Compound & System & Theory & Remark & Result \\
\hline
splitting of CHNC* into CH* and CN* on the scandium/silicon-terminated (010) face of ScSi (c the shortest axis, b the longest) & - & r2SCAN+rVV10//rev-vdW-DF2 & the same calculation in rev-vdW-DF2 missed its lab check & activation energy from the adsorbed reactant 0.88 eV \\
reaction cyclo[CH2CH2CH2CHCH]* → cyclo[CH2CH2CHCHCH]* + H* on Si-terminated HfSi(210) (axes b < c < a) & - & RPBE//rev-vdW-DF2 & - & activation energy from the adsorbed reactant 1.22 eV; transition-state energy referenced to the vapour-phase reactant 1.18 eV \\
CH3CH(CH3)OH* → CH3CH(CH3)O* + H*, Rh(111), 2.5 Me-amd nm⁻² precoverage & 1.57 nm² cell, Me-amd: N,N'-dimethylacetamidinate & r2SCAN+rVV10//rev-vdW-DF2 & the same calculation in rev-vdW-DF2 missed its lab check on clean surfaces' barriers; the slab's lower magnetic state isn't used & activation energy from the adsorbed reactant 0.62 eV \\
reaction Ni(CH2CHCH2)2* → Ni(CH2CHCH2)* + CH2CHCH2* on the Al/Ni termination of NiAl(110) precovered by CH2CHCH2 at 2.1 per nm² & lateral cell area: 0.94 nm² & RPBE//rev-vdW-DF2 & the reactant is unbound in this method, so this means little & activation energy from the adsorbed reactant 0.18 eV \\
*Mo(CH2CHCH2)4 → *Mo(CH2CHCH2)3(CH2CHCH) + *H on NH*-precovered Mo(110), 9.1 NH* nm⁻² & lateral cell area: 1.75 nm² & RPBE//rev-vdW-DF2 & the layer rearranges into a higher form than its reference, and a lower one may exist; the layer has a lower arrangement that the search missed; a lower path may have been missed; the reactant is unbound in this method, so this means little & activation energy from the adsorbed reactant 0.99 eV \\
reaction MoH2Cp2* → MoH2(Cp)* + (Cp)* on Mo/N-terminated β-Mo2N(001) & - & RPBE//rev-vdW-DF2 & an adsorbate's ring lies on the surface, and has nearly left its metal; it probably has a faster way to split & activation energy from the adsorbed reactant 0.01 eV \\
reaction SiH2Cl2* → SiH2Cl* + Cl* on Si-terminated IrSi(011) (axes b < a < c) precovered with 4.4 PF3 per nm² & lateral cell area: 1.57 nm² & rev-vdW-DF2 & this method missed its lab check on clean surfaces' barriers & activation energy from the adsorbed reactant 0.92 eV; reverse barrier referenced to the products adsorbed separately 1.53 eV; transition-state energy referenced to the vapour-phase reactant 0.61 eV \\
elementary step SiH2F* → SiHF* + H* on the Si-terminated ZrSi2(021) surface, axes c < a < b & - & optB88-vdW//rev-vdW-DF2 & the same calculation in rev-vdW-DF2 missed its lab check & activation energy from the adsorbed reactant 0.61 eV \\
surface reaction Ru(acac)3(ads) → Ru(acac)2(ads) + acac(ads) on Ru(10-15) at an initial B coverage of 10.6 nm⁻² & 1.69 nm² cell, acac: acetylacetonate & r2SCAN+rVV10//rev-vdW-DF2 & the same calculation in rev-vdW-DF2 missed its lab check on clean surfaces' barriers; the surface itself rearranges; the program warned about an electronic state; the search may have missed a lower arrangement of the layer; DFT didn't follow the whole path & activation energy from the adsorbed reactant 0.71 eV \\
reaction iPr-amd* → CH3CH(CH3)NC(CH3)NC(CH3)CH3* + H* on Al/Cu-terminated θ-CuAl2(101) & iPr-amd: N,N'-diisopropylacetamidinate & rev-vdW-DF2 & this method missed its lab check; the barrier may be too low, as DFT didn't follow the whole path & activation energy from the adsorbed reactant 1.40 eV \\
the reaction SiH2Cl2* → SiH2Cl* + Cl* on Ni-terminated δ-Ni2Si(100) (axes b < a < c) precovered with 13.4 Si per nm² & 1.05 nm² cell & optB88-vdW//rev-vdW-DF2 & the same calculation in rev-vdW-DF2 missed its lab check on clean surfaces' barriers; the surface itself rearranges & activation energy from the adsorbed reactant 0.44 eV; reverse barrier referenced to the products adsorbed separately 1.71 eV; transition-state energy referenced to the vapour-phase reactant -0.07 eV \\
H atom transfer from adsorbed CH3N(CH3)CH2CH2 to the Al-terminated Ni2Al3(10-11) surface, leaving CH3N(CH3)CHCH2* & - & rev-vdW-DF2 & this method missed its lab check; the barrier may be too low, as DFT didn't follow the whole path & activation energy from the adsorbed reactant 1.32 eV \\
Co(CH2CHCH2)(CO)3(ads) → Co(CH2CHCH)(CO)3(ads) + H(ads) on CoSi2(111) (Si termination, Co precoverage 6.1 nm⁻²) & lateral cell area: 1.49 nm² & rev-vdW-DF2 & this method missed its lab check on clean surfaces' barriers; a bond is so stretched that an adsorbate may be little more than its pieces; further bonds break past the saddle & activation energy from the adsorbed reactant 1.29 eV \\
*HCOOH → *COOH + *H on CO*-precovered Ir(211), 9.1 CO* nm⁻² & lateral cell area: 1.09 nm² & rev-vdW-DF2 & this method missed its lab check on clean surfaces' barriers & activation energy from the adsorbed reactant 0.73 eV; reverse barrier referenced to the products adsorbed separately 1.15 eV \\
CH3C(CH)(CH2)NH2* → CH3C(C)(CH2)NH2* + H* on Pt(111) & - & optB88-vdW//rev-vdW-DF2 & the same calculation in rev-vdW-DF2 missed its lab check & activation energy from the adsorbed reactant 0.85 eV \\
adsorbed SiH3CH3 splitting into adsorbed CH3 and SiH3 on Co/Si-terminated CoSi(100) predosed with 0.6 iPr-dad per nm² & 1.56 nm² cell, iPr-dad: 1,4-diisopropyl-1,4-diazabutadiene & r2SCAN+rVV10//rev-vdW-DF2 & the same calculation in rev-vdW-DF2 missed its lab check on clean surfaces' barriers; the energy of spin polarization is rev-vdW-DF2's; an adsorbed state may be short-lived; it may split as it lands; the barrier may be too high, as the path starts above the reactants' lowest state; the slab's lower magnetic state isn't used & activation energy from the adsorbed reactant 1.42 eV \\